compound  space group  method  result  measured
Co2IrPd6Pt  P4/mmm  DFT-r2SCAN  ρ 13.35 g cm⁻³; E_hull (compound itself excluded from the hull) 50 meV atom⁻¹; E_coh 4.68 eV per atom; DOS at E_F 1.08 per eV per atom  -
Na3Li3Nb2F12  #230  DFT-r2SCAN  ρ 3.37 g cm⁻³; E_hull (compound itself excluded from the hull) 78 meV atom⁻¹; E_coh 4.60 eV per atom  -
Co13Zn2GeN3  #12  DFT-r2SCAN  ρ 8.53 g cm⁻³; E_hull (compound itself excluded from the hull) 123 meV atom⁻¹; E_coh 4.31 eV per atom; DOS at E_F 0.40 per eV per atom  -
MgZr  #57  DFT-r2SCAN  ρ 4.15 g cm⁻³; E_coh 3.67 eV per atom; DOS at E_F 0.774 per eV per atom  -
TbFeB4  #55  DFT-r2SCAN  ρ 7.41 g cm⁻³; E_hull (compound itself excluded from the hull) -20 meV atom⁻¹; DOS at E_F 0.22 per eV per atom  -
W2RuN  P-6m2  DFT-r2SCAN  ρ 16.06 g cm⁻³; E_hull (compound itself excluded from the hull) -16 meV atom⁻¹; E_coh 7.03 eV per atom; DOS at E_F 0.45 per eV per atom  -
ScZr6Pb2C6  #166  DFT-r2SCAN  ρ 7.63 g cm⁻³; E_hull (compound itself excluded from the hull) 107 meV atom⁻¹; E_coh 6.74 eV per atom; DOS at E_F 0.28 per eV per atom  -
TlSe-type InGaTe2  I4/mcm  r²SCAN+rVV10  ρ 6.12 g cm⁻³; E_hull (compound itself excluded from the hull) 79 meV atom⁻¹; E_coh 3.02 eV per atom; DOS at E_F 0.05 per eV per atom  -
Cr3C6Sb2Te2  #164  DFT-r2SCAN  ρ 4.97 g cm⁻³; E_hull (compound itself excluded from the hull) 31 meV atom⁻¹; E_coh 5.19 eV per atom; DOS at E_F 0.15 per eV per atom  -
dicobalt carbide  #58  DFT-r2SCAN  ρ 7.98 g cm⁻³; E_hull (compound itself excluded from the hull) 251 meV atom⁻¹; E_coh 5.44 eV per atom; DOS at E_F 0.46 per eV per atom  density = 7.76 g/cm³
Y2Zr2O7  Fd-3m  r²SCAN+rVV10  ρ 5.47 g cm⁻³; E_hull (compound itself excluded from the hull) 56 meV atom⁻¹; E_coh 7.53 eV per atom  -
AgAsS2  #2  r²SCAN+rVV10  ρ 4.71 g cm⁻³; E_hull (compound itself excluded from the hull) 17 meV atom⁻¹; E_coh 3.26 eV per atom  AgAsS2 (smithite, C2/c): density = 4.93 g/cm³ (calculated from X-ray cell)
Ca7Ag24BeF48  #8  DFT-r2SCAN  ρ 5.15 g cm⁻³; E_hull (compound itself excluded from the hull) 70 meV atom⁻¹; E_coh 3.66 eV per atom  -
NiSnSi2O6  #15  r²SCAN+U  ρ 4.71 g cm⁻³; E_hull (compound itself excluded from the hull) 119 meV atom⁻¹  -
Nb5Tc4Ir  #123  DFT-r2SCAN  ρ 10.84 g cm⁻³; E_hull (compound itself excluded from the hull) 59 meV atom⁻¹; E_coh 6.83 eV per atom; DOS at E_F 0.58 per eV per atom  -
RbYO2  #166  r²SCAN+rVV10  ρ 5.08 g cm⁻³; E_hull (compound itself excluded from the hull) -133 meV atom⁻¹; E_coh 5.74 eV per atom  -
chromium borate  #167  r²SCAN+U  ρ 4.24 g cm⁻³; E_hull (compound itself excluded from the hull) -46 meV atom⁻¹  -
La16YIr15O48  P-1  r²SCANh  ρ 9.69 g cm⁻³; E_hull (compound itself excluded from the hull) 44 meV atom⁻¹  -
Hf5Zr3As2N8Te2  #156  DFT-r2SCAN  ρ 8.79 g cm⁻³; E_hull (compound itself excluded from the hull) 24 meV atom⁻¹; E_coh 6.47 eV per atom; DOS at E_F 0.15 per eV per atom  -
chalcopyrite MgSnAs2  -  DFT-r2SCAN  ρ 4.40 g cm⁻³; E_hull (compound itself excluded from the hull) -40 meV atom⁻¹; E_coh 3.09 eV per atom  -
Y6PtCl10  #2  r²SCAN+rVV10  ρ 3.87 g cm⁻³; E_hull (compound itself excluded from the hull) 9 meV atom⁻¹; E_coh 4.95 eV per atom  -
fergusonite YNbO4  C2/c  DFT-r2SCAN  ρ 5.53 g cm⁻³; E_hull (compound itself excluded from the hull) -113 meV atom⁻¹; E_coh 7.12 eV per atom  density = 5.57 g/cm³ (β-fergusonite, calculated from cell)
Mg3Hf5O13  #1  DFT-r2SCAN  ρ 7.75 g cm⁻³; E_hull (compound itself excluded from the hull) 77 meV atom⁻¹; E_coh 7.01 eV per atom  -
FeRuIrGe  #11  DFT-r2SCAN  ρ 12.96 g cm⁻³; E_hull (compound itself excluded from the hull) 57 meV atom⁻¹; E_coh 5.68 eV per atom; DOS at E_F 0.34 per eV per atom  -